DFT results

BaCu6Si2 (Cmcm), (112) surface by DFT (r2SCAN) -> specific surface energy 1.18 J/m2
W4O11 (P2/m) by DFT (r2SCAN) -> mass density 7.14 g cm⁻³, decomposition energy ΔEd (compound minus competing phases) 38 meV atom⁻¹, E_coh per atom 6.48 eV/atom, DOS at the Fermi level 0.25 per eV per atom
CsIn2RbTe4 (I-4, tetragonal) by HSE06+D3 -> magnetization M 0.00 μB/atom
Sc3Hf2Ni2Cu3Sn5 (C2) by DFT (r2SCAN) -> magnetization M 0.00 μB/atom
Bi2Se3 (P63mc) by rev-vdW-DF2 -> mass density 7.42 g cm⁻³, decomposition energy ΔEd (compound minus competing phases) -66 meV atom⁻¹; vs observed: Bi2Se3 (trigonal, R-3m): density 7.4 g/cm³
Mg3(BO3)2 (Pnnm) by DFT (r2SCAN) -> mass density 3.10 g cm⁻³, decomposition energy ΔEd (compound minus competing phases) -11 meV atom⁻¹, E_coh per atom 6.03 eV/atom; vs observed: density 3.099 g/cm³ (kotoite, calculated from X-ray cell)
LuYGe2 (Amm2) by DFT (r2SCAN) -> enthalpy of formation -0.92 eV/atom
Sr3In (Pnma) by DFT (r2SCAN) -> computed band gap Eg 0.00 eV
FeGe2La (P-1, triclinic), neutral Fe vacancy, iron-rich environment by DFT (r2SCAN) -> formation energy E_f 0.12 eV
sodium silicide (C2/c, monoclinic) by hybrid DFT (HSE06) -> computed direct gap Eg^dir 1.74 eV
Hf3Zr2Ti2N8 (C2/m) by DFT (r2SCAN) -> incompressibility 250 GPa
Ti5VC3 (C2/m) by DFT (r2SCAN) -> incompressibility 203 GPa
Cu2RbSe2TaTe2 (Ama2, orthorhombic) by DD-r²SCANH with spin-orbit coupling -> computed band gap Eg 2.30 eV
SrSc3Mg2 (P-6m2) by r²SCAN+rVV10 -> computed band gap Eg 0.00 eV
S14Ti3Tl4 (C2/c, monoclinic) by a fit to the RPA's screening (on r²SCAN's bands) -> reciprocal screening length 1.24 Å⁻¹
Al4Ir2Re (I41/amd, tetragonal) by revTPSS -> magnetization M 0.00 μB/atom
MoNi12Zn3 (P4/mmm, tetragonal) by DFT (r2SCAN) -> average energy of a set of vacancies 1.44 eV
Zn12As7Te2 (C2/m), (40-1) surface by DFT-PBEsol -> WF 4.88 eV
AsPdSc (F-43m, cubic) by DFT (r2SCAN) -> computed band gap Eg 0.55 eV
Cu2AuO4 (C2/m) by DFT (r2SCAN) -> average volume per atom 11.4 Å^3/atom
C3GeSi2 (Cmc21, orthorhombic) by DD-RSH-CAM with spin-orbit coupling -> computed Eg^dir − Eg (DD-RSH-CAM) 0.00 eV
Cs6K6Ge8Ta6Si4O45 (P1) by DFT (r2SCAN) -> enthalpy of formation -2.46 eV/atom
PtAu2 (P-3m1) by r²SCAN+D4 -> shear modulus μ 39 GPa, Young's modulus 110 GPa
AlGaSe3TeZn (P1, triclinic), start: HSE06 by GW (G0W0@HSE06) -> computed band gap Eg 2.96 eV